DFT results

We ran LDA on cubic MgHfPtZn (F-43m) and found that its near-Fermi-level density of states (DOS, window half-width ≈ 0.2 eV) is 0.428 states/eV per atom, its mean Fermi speed is 4.230 10⁵ m/s, its Voigt–Reuss–Hill shear modulus is 63.00 GPa, its aggregate Young's modulus Y (VRH) is 166.8 GPa, its elastic stiffness coefficient c11 is 200.7 GPa and its elastic stiffness coefficient c12 is 136.0 GPa.

When orthorhombic TaCrMn (Imma) is calculated with r2SCAN, the near-Fermi-level density of states (DOS, window half-width ≈ 0.2 eV) is 0.862 states/eV per atom, the spin polarisation of the electronic states near the Fermi level is 34.87 % and the largest atomic spin magnetic moment is 2.133 Bohr magnetons.

We ran r2SCAN+D3(BJ) on rhombohedral Ti2CuAl3 (R-3m) (+1.5% biaxial strain in the (11-20) plane) and found that its near-Fermi-level density of states (DOS, window half-width ≈ 0.2 eV) is 0.465 states/eV per atom, its spin polarisation of the electronic states near the Fermi level is -40.67 %, its largest atomic spin magnetic moment is 0.812 Bohr magnetons, its strain energy Es is 6.200 meV per atom and its half-trace of the in-plane stress tensor (compression negative) is 4.347 GPa.

We ran MS-PBEl on tetragonal Ag2Ni2AsP (P4mm) and found that its near-Fermi-level density of states (DOS, window half-width ≈ 0.2 eV) is 0.690 states/eV per atom.

We ran PBEsol on rhombohedral BaTiP2 (R-3m) (on the lattice of BaZrP2) and found that its near-Fermi-level density of states (DOS, window half-width ≈ 0.2 eV) is 0.292 states/eV per atom and its mean Fermi speed is 4.597 10⁵ m/s.

When AuSnAs (P3m1) is calculated with PBEsol, the near-Fermi-level density of states (DOS, window half-width ≈ 0.2 eV) is 0.458 states/eV per atom, the Voigt–Reuss–Hill shear modulus is 24.39 GPa, the aggregate Young's modulus Y (VRH) is 66.57 GPa, the elastic stiffness coefficient c11 is 105.2 GPa, the elastic stiffness coefficient c12 is 57.33 GPa and the elastic stiffness coefficient c13 is 77.90 GPa.

When orthorhombic Ba2CuO3 (Immm) is calculated with optB88-vdW, the near-Fermi-level density of states (DOS, window half-width ≈ 0.2 eV) is 0.127 states/eV per atom.

When trigonal Ga3AlP2Bi2 (P3m1) is calculated with PBEsol, the near-Fermi-level density of states (DOS, window half-width ≈ 0.2 eV) is 0.153 states/eV per atom, the Voigt–Reuss–Hill shear modulus is 25.08 GPa, the aggregate Young's modulus Y (VRH) is 65.51 GPa, the elastic stiffness coefficient c11 is 89.64 GPa, the elastic stiffness coefficient c12 is 44.45 GPa and the elastic stiffness coefficient c13 is 31.07 GPa.

When tetragonal Zr4Au (I4/mmm) is calculated with r2SCAN+SOC, the near-Fermi-level density of states (DOS, window half-width ≈ 0.2 eV) is 0.894 states/eV per atom.

When Ti3ZnB4 (Pmmm) is calculated with PBEsol, the near-Fermi-level density of states (DOS, window half-width ≈ 0.2 eV) is 0.188 states/eV per atom, the Voigt–Reuss–Hill shear modulus is 185.2 GPa, the aggregate Young's modulus Y (VRH) is 427.2 GPa, the Hill-averaged Poisson ratio is 0.153, the vL (polycrystal) is 9.265 km/s and the shear sound speed (polycrystalline) is 5.929 km/s.

We ran r2SCAN on orthorhombic IrGa2 (Immm) (on the lattice of IrAl2) and found that its near-Fermi-level density of states (DOS, window half-width ≈ 0.2 eV) is 0.182 states/eV per atom, its mean Fermi speed is 8.151 10⁵ m/s, its orientationally averaged unscreened plasma frequency is 5.042 eV and its (ρλ)_avg over directions is 17.91 10⁻¹⁶ Ω m².

We ran rVV10+SOC on trigonal WTi2S5Te (P3m1) (on the lattice of WMo2S5Te) and found that its near-Fermi-level density of states (DOS, window half-width ≈ 0.2 eV) is 0.558 states/eV per atom, its largest atomic spin magnetic moment is 0.384 Bohr magnetons and its magnitude of the largest atomic orbital magnetic moment is 0.038 Bohr magnetons.

We ran r2SCAN on cubic MgPd2Sb (Fm-3m) and found that its near-Fermi-level density of states (DOS, window half-width ≈ 0.2 eV) is 0.299 states/eV per atom and its mean Fermi speed is 8.622 10⁵ m/s.

We ran vdW-DF3-opt1 on rhombohedral TaWTi2C4 (R3m) and found that its near-Fermi-level density of states (DOS, window half-width ≈ 0.2 eV) is 0.348 states/eV per atom.

When trigonal In2GaTe2Se (P-3m1) (-1.5% biaxial strain in the (11-20) plane) is calculated with optPBE-vdW (remark: doubtful), the near-Fermi-level density of states (DOS, window half-width ≈ 0.2 eV) is 0.451 states/eV per atom.

When cubic Au (gold) (Im-3m) is calculated with OFR2, the near-Fermi-level density of states (DOS, window half-width ≈ 0.2 eV) is 0.277 states/eV per atom, the mean Fermi speed is 14.17 10⁵ m/s, the orientationally averaged unscreened plasma frequency is 9.279 eV and the (ρλ)_avg over directions is 8.182 10⁻¹⁶ Ω m². In experiments on Au (Fm-3m), the plasma energy is 8.7 eV.

When tetragonal Fe5Al4Si (P4/mmm) (+3% biaxial strain in the (110) plane, other dimensions held) is calculated with TM, the near-Fermi-level density of states (DOS, window half-width ≈ 0.2 eV) is 1.050 states/eV per atom, the spin polarisation of the electronic states near the Fermi level is -40.37 % and the largest atomic spin magnetic moment is 0.867 Bohr magnetons.

We ran vdW-DF2 on Mo2RhPt (P4/mmm) and found that its near-Fermi-level density of states (DOS, window half-width ≈ 0.2 eV) is 0.855 states/eV per atom and its mean Fermi speed is 4.124 10⁵ m/s.

We ran PBEsol on rhombohedral ordered ScTe0.5S0.5 (R3m) (+1% biaxial strain in the (11-20) plane) (remark: doubtful: the average over energy may be far from the value at the Fermi level itself, and can even change the other way) and found that its near-Fermi-level density of states (DOS, window half-width ≈ 0.2 eV) is 0.217 states/eV per atom.

When Ir2PtNi (I-4m2) (-0.75% biaxial strain in the (001) plane) is calculated with PBEsol, the near-Fermi-level density of states (DOS, window half-width ≈ 0.2 eV) is 1.132 states/eV per atom, the mean Fermi speed is 3.505 10⁵ m/s, the strain energy Es is 2.382 meV per atom and the half-trace of the in-plane stress tensor (compression negative) is -3.975 GPa.

When FeCo4Mn (P6/mmm) (-2.4% uniaxial strain along [0001]) is calculated with r2SCAN (remark: doubtful), the near-Fermi-level density of states (DOS, window half-width ≈ 0.2 eV) is 0.884 states/eV per atom, the spin polarisation of the electronic states near the Fermi level is -51.86 %, the largest atomic spin magnetic moment is 3.734 Bohr magnetons, the strain energy Es is -19.92 meV per atom and the uniaxial tensile stress (negative in compression) is -8.418 GPa.

We ran TPSS on ZrNb2W3 (P4/mmm) (on the lattice of MoNb2W3) and found that its near-Fermi-level density of states (DOS, window half-width ≈ 0.2 eV) is 0.924 states/eV per atom.

We ran HSE06 on orthorhombic PtAuCuZn (Pmmm) and found that its near-Fermi-level density of states (DOS, window half-width ≈ 0.2 eV) is 0.157 states/eV per atom and its mean Fermi speed is 8.882 10⁵ m/s.

We ran r2SCAN+D3(BJ)-ATM on L21 TiCu2Al and found that its near-Fermi-level density of states (DOS, window half-width ≈ 0.2 eV) is 0.392 states/eV per atom and its mean Fermi speed is 5.379 10⁵ m/s.